Calculated properties

Task: estimate the r²SCAN result for CoPt (No. 221).
Answer: magnetic moment 1.23 μB per atom
When CoPt (CuAu type, P4/mmm) is measured, the saturation moment per atom is 1 μB (0 K, ordered state).